DFT results

Crystal; Symmetry; Case; Theory; Remark; Result
AlN(0001), with three F for every four top Al atoms; -; "O atom (bonded to H and C, and to Al of the surface; donating an H bond to F) of intact adsorbed acetic acid, coverage 1.00 per nm²"; HSE06 ΔSCF on r2SCAN+rVV10 geometries; "not checked against measurements; the slab has an unscreened polarization field; a bond of the surface opens"; binding-energy shift ΔEb of the O 1s photoemission peak, taking O attached to both H and C in gas-phase AcOH as zero 1.25 eV
amorphous InGaZnO4 bearing 6.9 OH groups per square nanometer; -; "O atom (in C4H13HfN2O; bonded to H and Hf; accepting an H bond from O) of the adsorbed product of the step O-Hf(NMe2)3* + H2O → O-Hf(NMe2)2(OH)* + HNMe2 (earlier: Hf(NMe2)4 binds at O-H and loses NMe2 as HNMe2), coverage = 0.86/nm2"; PBEsol ΔSCF on r2SCAN+rVV10 geometries; "not checked against measurements; one small patch, and a learned potential made the glass; the surface is metastable, as it has a lower form; the product may have lower forms"; XPS chemical shift of O 1s vs. O bonded to 2 H in H2O(g) -3.81 eV
wurtzite BeO; P63mc; hydrogen interstitial defect complexed with beryllium-site boron, charge -2, atom: O with 3 Be at 1.57 to 1.67 Å and 1 B at 1.59 Å, 1.6 Å from the defect; HSE06 ΔSCF on r2SCAN geometries; such values missed their lab check; O 1s core-level binding energy shift from the defect-free crystal -1.19 eV
amorphous SiO2 bearing 4.1 OH groups per square nanometer; -; "O atom (in C12H28HfO4; bonded to C and Hf, and to Si of the surface) of reacted Hf(OiPr)4 (split into C9H21HfO3 (on O) and C3H7O (on Si)), coverage = 0.34/nm2"; HSE06 ΔSCF on r2SCAN+rVV10 geometries; "not checked against measurements; one small patch, and a learned potential made the glass; the surface is metastable, as it has a lower form; other products may be lower"; core-level O 1s binding-energy shift (relative to O bonded to C and Hf in gaseous Hf(OiPr)4) 1.69 eV
bare Ru(0001); -; O atom (bonded to N, and to Ru of the surface) of intact adsorbed Co(CO)3(NO), coverage 0.99 per nm²; r2SCAN ΔSCF on r2SCAN+rVV10 geometries; "not checked against measurements; partly dissociated, with a bond stretched by over 18%"; "O 1s binding energy shift relative to O bonded to N in gas-phase Co(CO)3(NO) (work function of the adsorbate-free surface added) -4.65 eV; O 1s BE shift, initial-state part (adsorbate-free surface WF added, reference: O bonded to N in gas-phase Co(CO)3(NO)) -1.59 eV; electronic relaxation part of the work-function-corrected oxygen 1s XPS shift vs. O attached to N in Co(CO)3(NO) vapour (Φ of the adsorbate-free surface added) -3.06 eV"
amorphous Al2O3 on amorphous InGaZnO4; -; "O atom (bonded to 3 Al at 1.80 to 1.90 Å; 2.8 Å from the defect's centre; 1.0 Å into the amorphous Al2O3 from the interface) at an O vacancy with added F (charge +1; 0.9 Å into the amorphous Al2O3 from the interface) in a stack"; PBEsol ΔSCF on HSE06 geometries; "atoms' shifts narrowly missed their lab check; one small model of the interface; includes a wider rearrangement of the stack; atoms move off their sites"; "O 1s core-level shift with respect to the mean binding energy in the interior of a-Al2O3 without the defect 0.99 eV; ΔE_init(O 1s) relative to the mean binding energy inside defect-free a-Al2O3 1.17 eV; total minus initial-state O 1s BE shift, both measured from the mean line inside the amorphous Al2O3 with the defect absent -0.18 eV"
Ga-Zn-O in the amorphous phase (Ga:Zn at. ratio 2:1); -; "O atom (neighbours Ga at 1.82 Å (which has 4 O), Zn at 1.87 Å (4 O), Zn at 2.02 Å (4 O); 3.33 Å from the defect) at an O vacancy holding one H (charge -1; as H on metal; the missing O was bonded to 3 Ga; nearest metals Ga at 1.2 Å, Ga at 1.8 Å, Ga at 2.8 Å, Ga at 2.9 Å and Zn at 3.5 Å)"; LAK ΔSCF on r2SCAN geometries; "not checked against measurements; a learned potential made the glass; metals trap two of the electrons; without the cell's charged background, about 0.2 eV higher per unit of positive charge"; O 1s core-level binding energy shift relative to the O average in the defect-free film -0.77 eV
Si(001)–Al2O3 interface; -; "O atom (bonded to 1 Si at 1.61 Å and 1 Al at 1.76 Å with an angle of 131°; 3.0 Å from the defect's centre; 0.2 Å into the amorphous Al2O3 from the interface) at a Si dangling bond (backed by two Si and one O) with P in place of the Si (charge -1; spin moment 1 μB; 0.8 Å into the Si from the interface) in a stack"; HSE06 ΔSCF; "atoms' shifts narrowly missed their lab check; one small model of the interface; the mean of any spin-split line; includes a wider rearrangement of the stack"; O 1s core-level shift with respect to the mean binding energy in the interior of a-Al2O3 without the defect -1.63 eV